First-principles data

compound, case, method, remark, result
bare a-HfO2 modified by 2:1 F-for-O replacement (10.0/nm²), "recoil ejection of HfF from the surface, 18.36 eV recoil along the outward surface normal applied to HfF as a unit, bridging ligands included, 3 Hf-O, 2 Hf-F and 1 F-Hf surface bonds, Hf 3.39 Å beneath the topmost atom, 1.19 nm² supercell, T = 0 K, single MD trajectory, fragment taken as the kicked atoms with any ligands carried along, less any that detached", r2SCAN molecular dynamics, "may be off, as the trajectory didn't conserve energy well; a learned potential made the glass", decelerating force on the departing fragment at 13.82 fs 6.58 eV/Å; decelerating force on the departing fragment at 25.42 fs 7.70 eV/Å; decelerating force on the departing fragment at 41.31 fs 6.58 eV/Å; decelerating force on the departing fragment at 60.59 fs 2.59 eV/Å; decelerating force on the departing fragment at 80.94 fs 2.53 eV/Å; decelerating force on the departing fragment at 102.47 fs 3.88 eV/Å
fluorinated monoclinic ZrO2(001) with 7.5 bridging F per nm², "recoil ejection of ZrF from the surface, 12.28 eV recoil along the outward surface normal applied to ZrF as a unit, bridging ligands included, 4 Zr-O, 1 Zr-F and 1 F-Zr surface bonds, Zr 1.14 Å beneath the topmost atom, 1.07 nm² supercell, T = 0 K, single MD trajectory, fragment taken as the kicked atoms with any ligands carried along, less any that detached", r2SCAN molecular dynamics, "may be off, as the trajectory didn't conserve energy well", decelerating force on the departing fragment at 13.1 fs 5.80 eV/Å; decelerating force on the departing fragment at 24.33 fs 4.57 eV/Å; decelerating force on the departing fragment at 39.8 fs 3.84 eV/Å; decelerating force on the departing fragment at 56.89 fs 3.50 eV/Å; decelerating force on the departing fragment at 79.88 fs 3.15 eV/Å; decelerating force on the departing fragment at 111.5 fs 2.55 eV/Å
"fluorinated α-Al2O3(0001), with 15.3 bridging F per nm², then modified (O replaced by 2 F: 2.2 per nm²)", "recoil ejection of AlF from the surface, single trajectory, 13.36 eV kick to the whole AlF group along the outward normal (4 Al-F surface bonds, Al 1.34 Å below the topmost atom), 1.37 nm² cell at 0 K, fragment taken as the kicked atoms with the ligands they carried, less any lost on the way", r2SCAN molecular dynamics, -, decelerating force on the departing fragment at 77.43 fs 2.13 eV/Å; decelerating force on the departing fragment at 97.37 fs 0.09 eV/Å; decelerating force on the departing fragment at 118.1 fs 1.44 eV/Å
"monolayer of MoS2, then modified (S replaced by 2 O: 11.5 per nm²)", "recoil ejection of MoO4 from the surface, kick along the outward normal to the group MoO4 as a whole with ligands that it shared with its neighbours, which has 2 Mo-O and 3 O-Mo bonds to the surface and whose Mo lies 1.85 Å below the highest atom, 1.40 nm² cell at 0 K, one trajectory after a recoil of 24.06 eV, the departing fragment being the kicked atoms with any ligands that hung on them, less any that have broken away", r2SCAN molecular dynamics, -, decelerating force on the departing fragment at 85.38 fs 0.82 eV/Å; decelerating force on the departing fragment at 101.88 fs 3.33 eV/Å; decelerating force on the departing fragment at 118.45 fs 4.58 eV/Å; decelerating force on the departing fragment at 141.22 fs -0.38 eV/Å; decelerating force on the departing fragment at 164.05 fs 3.06 eV/Å; decelerating force on the departing fragment at 173.51 fs 1.03 eV/Å
"α-quartz SiO2(0001), initially bare and closed by siloxane bridges, with 4.9 HF per nm² added", "recoil ejection of SiF2 from the surface, single trajectory, 17.77 eV kick to the whole SiF2 group along the outward normal (2 Si-O surface bonds, Si 1.34 Å below the topmost atom), 1.44 nm² cell at 0 K, fragment taken as the kicked atoms with the ligands they carried, less any lost on the way", r2SCAN molecular dynamics, "may be off, as the trajectory didn't conserve energy well", decelerating force on the departing fragment at 214.95 fs -0.17 eV/Å; decelerating force on the departing fragment at 267.45 fs 0.46 eV/Å; decelerating force on the departing fragment at 325.45 fs -1.25 eV/Å
surface obtained by adding 4.8 Br atoms per nm² to bare Al(111), "recoil ejection of AlBr2 from the surface, kick along the outward normal to the group AlBr2 as a whole, which has 1 Al-Al and 1 Al-Br bonds to the surface and whose Al lies 0.98 Å below the highest atom, 0.83 nm² cell at 0 K, one trajectory after a recoil of 4.764 eV, the departing fragment being the kicked atoms with any ligands that hung on them, less any that have broken away", r2SCAN molecular dynamics, -, decelerating force on the departing fragment at 23.44 fs 1.16 eV/Å; decelerating force on the departing fragment at 50.71 fs 1.46 eV/Å; decelerating force on the departing fragment at 77.98 fs 1.67 eV/Å; decelerating force on the departing fragment at 105.25 fs 1.73 eV/Å; decelerating force on the departing fragment at 144.21 fs 1.36 eV/Å; decelerating force on the departing fragment at 194.86 fs 1.02 eV/Å
"β-Si3N4(0001) with surface densities of 6.0 nm⁻² NH2 and 6.0 nm⁻² NH, further modified by 0.7 nm⁻² of added HCl", "recoil ejection of Si(NH3) from the surface, single trajectory, 33.18 eV kick to the whole Si(NH3) group along the outward normal (3 Si-N surface bonds, Si 2.70 Å below the topmost atom), 1.50 nm² cell at 0 K, fragment taken as the kicked atoms with the ligands they carried, less any lost on the way", r2SCAN molecular dynamics, -, decelerating force on the departing fragment at 4.5 fs 7.99 eV/Å; decelerating force on the departing fragment at 9 fs 9.97 eV/Å; decelerating force on the departing fragment at 14.26 fs 7.17 eV/Å; decelerating force on the departing fragment at 19.35 fs 4.59 eV/Å; decelerating force on the departing fragment at 25.39 fs 3.78 eV/Å; decelerating force on the departing fragment at 31.32 fs 3.84 eV/Å
"W(110) + 0.5 ML O (3-fold hollow, 2×1)", "recoil ejection of WO from the surface, outward-normal kick to the whole WO group incl. shared ligands, 10 W-W and 2 O-W bonds to the surface, W 1.20 Å below the highest atom, 1.13 nm² cell, 0 K, single trajectory at 10.74 eV recoil, departing fragment = kicked atoms plus ligands still attached, minus any that broke away", r2SCAN molecular dynamics, -, decelerating force on the departing fragment at 202.41 fs -1.20 eV/Å; decelerating force on the departing fragment at 268.41 fs 0.42 eV/Å; decelerating force on the departing fragment at 349.4 fs -0.95 eV/Å
Si(111) with an on-top H monolayer (one per top Si) plus an additional 2.6 HCl per nm², "recoil ejection of Cl from the surface, kick along the outward normal to the Cl atom, which has 1 Cl-Si bond to the surface and is outermost, 1.15 nm² cell at 0 K, one trajectory after a recoil of 3.997 eV, the departing fragment being the kicked atoms with any ligands that hung on them, less any that have broken away", r2SCAN molecular dynamics, -, decelerating force on the departing fragment at 12.9 fs 1.74 eV/Å; decelerating force on the departing fragment at 23.67 fs 2.24 eV/Å; decelerating force on the departing fragment at 39.07 fs 2.47 eV/Å; decelerating force on the departing fragment at 65.47 fs 0.51 eV/Å; decelerating force on the departing fragment at 98.47 fs 1.59 eV/Å; decelerating force on the departing fragment at 212.87 fs -1.47 eV/Å
surface obtained by adding 4.8 N atoms per nm² to bare Mo(110), "recoil ejection of MoN from the surface, collective kick of the MoN unit (shared ligands in) along the surface normal, outward, 10 Mo–Mo, 1 Mo–N and 2 N–Mo bonds to the surface, Mo at −0.94 Å relative to the highest atom, 0.84 nm² cell, 0 K, one 10.92 eV trajectory, departing species = kicked atoms with ligands that went along, minus any shed", r2SCAN molecular dynamics, -, decelerating force on the departing fragment at 13.41 fs 5.35 eV/Å; decelerating force on the departing fragment at 26.62 fs 4.26 eV/Å; decelerating force on the departing fragment at 43.37 fs 3.28 eV/Å; decelerating force on the departing fragment at 59.32 fs -2.47 eV/Å; decelerating force on the departing fragment at 78.97 fs 5.20 eV/Å; decelerating force on the departing fragment at 104.23 fs 4.34 eV/Å